layered perovskite Sr2Nb2O7 (Cmc2_1, orthorhombic), -3% (001) biaxial strain; DFT (PBEsol) (remark: doubtful: the cell isn't fully relaxed); mean electron mass 1.30 electron masses
ordered Zn0.5Hg0.5S0.5Se0.5 (P3m1, trigonal), -4.5% (10-10) biaxial strain; TASK; mean electron mass 0.14 electron masses
SrCaOsH6 (F-43m, cubic); DFT (PBEsol); mean electron mass 0.70 electron masses
Pb2Hf7O16 (R-3); DFT (PBEsol); mean electron mass 0.78 electron masses
Ca4Hf3O10 (I4/mmm); mBJ; mean electron mass 0.70 electron masses
CaS (P6_3/mmc, hexagonal); DFT (PBEsol); mean electron mass 0.55 electron masses
MgSn5O6 (P4mm, tetragonal), +2% (001) biaxial strain; rev-vdW-DF2; mean electron mass 0.39 electron masses
Na2NbVS4 (P-6m2, hexagonal); DFT-LDA (remark: doubtful: the result may have an error that comes from the set-up or the analysis); mean electron mass 0.82 electron masses